DFT results

Task: estimate the r2SCAN+rVV10 result for monoclinic C6H18Si2Te [C2/c, no. 15].
Answer: ΔHf -0.24 eV/atom

Q: What does SevenNet-0 (machine-learned potential) give for tetragonal Ni2Al [I4/mcm, no. 140]?
A: The ΔHf is -0.26 eV/atom.